DFT results

crystal  symmetry  system  functional  remark  result
parallel-stacked bilayer H-MoTe2 (AbA BcB)  -  at +1% biaxial strain, sites lettered from the bottom, anions in capitals  HSE06 on r²SCAN+rVV10 geometries  not checked against measurements  energy separation of the two uppermost valence bands at the K point 65 meV; interlayer electrostatic potential difference (top minus bottom, averaged over each layer's atoms) -54.5 mV
elemental silicon  -  defect pair of substitutional Al and the O interstitial, charge 0, spin 1/2, about Cs symmetry, nucleus: O with 1 Si at 1.61 Å and 1 Al at 1.69 Å, part of the defect, 2.86 Å from the atom with the most spin  DD-PBE0 on HSE06 geometries  this charge is never the stable one; probably depends on the cell's size; sensitive to the k-mesh; rough, as it's sensitive to the k-mesh  ¹⁷O hyperfine coupling (Axx + Ayy + Azz)/3 -14.0 MHz; oxygen-17 anisotropic hyperfine constant b, defined by A∥ = a + 2b -2.99 MHz
hydroxylated α-Al2O3(0001) slab bearing 15.3 bridging OH per square nanometer of surface  -  band of the O-H stretch of OH bonded to two Al (the lower in wavenumber of 2 such; 2 modes per cell) at the reacting site before the step O-H* + Hf(MeCp)2Me(OMe) → O-Hf(MeCp)2(OMe)* + CH4, 1.4 nm² cell  r²SCAN+rVV10  such values missed their lab check in r2SCAN+rVV10  intensity-weighted mean harmonic frequency 3806 1/cm; Morse-corrected vibrational frequency 3619 1/cm; harmonic frequency ω of the deuterated analog (D for H) 2769 1/cm
rutile TiO2 with 1 Ga for Ti and 1 P for Ti in 8 formula units  -  lowest arrangement found, stress-free, space group Cm  HSE06 on r²SCAN+rVV10 geometries  not checked against measurements; functionals give different space groups  calculated band gap 3.65 eV
quartz (silicon(IV) oxide)  P3_221  Ge interstitial, in the lowest form on its migration path  DD-r²SCAN  not checked against measurements  algebraically smallest eigenvalue of Pij, the elastic dipole tensor, in the +2 charge state with EF at the valence-band edge (positive if the crystal expands) -1.9 eV; elastic dipole tensor, middle principal component, q = +2, EF at VBM, positive if the defect expands the lattice 3.0 eV; maximum principal elastic dipole, charge +2, EF − E_VBM = 0 (positive for expansion) 8.3 eV
bare Mo(110) substrate  -  ordered monolayer of the phosphonic acid C12H11O3P (R-PO(OH)2 → RPO3H* + ½ H2, R = biphenyl-4-yl), 4.77 molecules per nm², 2 per cell  BEEF-vdW on rev-vdW-DF2 geometries  this kind of calculation missed its lab check; such changes were mostly too negative  work function shift ΔΦ on coating -2.26 eV
SiGe  F-43m  recoiling Ge atom, bonded to 4 Si, 144-atom cell at 0 K, kicked along [-0.2 -1 -0.57], 29° from pointing at a bonded neighbour, on a line that passes 1.2 Å from the Si atom 2.1 Å ahead  r²SCAN molecular dynamics  -  maximum excursion d_max of the primary knock-on atom (PKA) following a recoil of 20.6 eV 3.51 angstrom; maximum excursion d_max of the primary knock-on atom (PKA) following a recoil of 22.6 eV 3.65 angstrom; maximum excursion d_max of the primary knock-on atom (PKA) following a recoil of 24.8 eV 3.77 angstrom
amorphous InGaZnO4  -  Ga atom (neighbours O at 1.84, 1.85, 1.88 and 1.89 Å; nearest metal Ga at 3.06 Å; 2.32 Å from the defect) at interstitial H (charge 0; as H on metal; nearest metals Zn at 2.0 Å, Ga at 2.3 Å, Ga at 2.5 Å, Zn at 2.6 Å and Zn at 2.7 Å)  DFT (r2SCAN)  a learned potential made the glass; the structure isn't a minimum in HSE06; this method's Ga and In couplings were 30 to 70% too small in two measured radicals; the isotropic part lacks core polarization; this form is never the stable one in HSE06  A_iso(⁶⁹Ga) -64.3 MHz; principal value of A(⁶⁹Ga) with the smallest magnitude -62.8 MHz; ⁶⁹Ga HFC tensor principal value of intermediate magnitude -64.4 MHz; gallium-69 principal hyperfine parameter A of largest magnitude -65.7 MHz
NH2/NH-terminated amorphous Si3N4 (4.3 NH2/nm², 4.3 NH/nm²)  -  reaction [C2H3O2]* + MoOF4 → F* + [C2H3O2]MoOF3 at a full inhibitor layer of acetic acid (bound by AcOH + NH2* → C2H3O2* + NH3; 4.3 per nm²), 1.16 nm² cell  optB88-vdW//r²SCAN+rVV10  not checked against measurements; its edge-sharing tetrahedra may be unusually reactive; its electronic state is in doubt; one patch of a glass that a learned potential made; the by-product is still bonded; the slab has a lower form  energy change on going from the separated reactants to an intermediate that retains the by-product 0.43 eV
CH3CH2CHC adsorbed on NiAl(110) exposing both Al and Ni atoms  -  -  optB88-vdW//rev-vdW-DF2  the same calculation in rev-vdW-DF2 missed its lab check  E_f (vs. CH4(g), H2(g)) 3.64 eV
gaseous EtC≡CEt  -  name: 3-hexyne  ωB97X-D3(BJ)  -  Hirshfeld group charge of each CH3 0.02 e; Hirshfeld group charge of each CH2 0.06 e; Hirshfeld charge on each C atom that bears no H -0.08 e
ruthenium monoaluminide  Pm-3m  Cu dopant on an Al site  LAK + defect scattering theory  not checked against measurements  residual resistivity increase per at.% of defects, dilute limit 6.30 μΩ cm per at.%
the aqueous oxidation of the Ge-Ge bond of GeH3-GeH3 (a cluster model of germanium) by H2O2  -  3 further explicit waters, etchant at 1 mol/L, one-step oxidation  ωB97M-V/SMD//B3LYP-D4  this method missed its lab check; probably too high, as this functional overestimates saddles with a long O-O bond  Gibbs energy of the transition state relative to the separated reactants (2 Ge-O bonds form, Ge-Ge breaks, O-O breaks and 4 H transfers, 25 °C) 183.1 kJ/mol
amorphous oxide with a metal composition of In:Ga:Zn = 5:1:3  -  In atom (bonded to 6 O; 3.95 Å from the defect) at an O vacancy (charge 0; the missing O was bonded to 1 Ga and 2 Zn; nearest metals Ga at 1.6 Å, Zn at 1.7 Å, Zn at 1.8 Å, In at 3.0 Å and Ga at 3.4 Å)  HSE06 on r²SCAN geometries  such values missed their lab check, which had only other elements; a learned potential made the glass  ¹¹⁵In quadrupole coupling C_Q (eQV_zz/h) -140 MHz
Li2PdAl  F-43m  r2SCAN structure  r²SCAN+SOC  -  ballistic conductance per unit area across the (001) plane 0.931 ×10¹⁵ S/m²; ballistic conductance per unit area across the (110) plane 0.884 ×10¹⁵ S/m²; ballistic conductance per unit area across the (111) plane 0.903 ×10¹⁵ S/m²
(001) silicon with a Si4O5N2 overlayer  -  Si dangling bond (backed by three Si, a centre of the Pb family) near the interface, 0.9 Å into the Si from interface 1, total charge +1, reaction: Si-H → bare Si + H in a nearby bond  HISS  one path at one site in one model; the products have a lower arrangement; the same calculation in HSE06 missed its lab check  energy of the final state relative to the neutral passivated site alone and a hole at the valence edge of Si 1.53 eV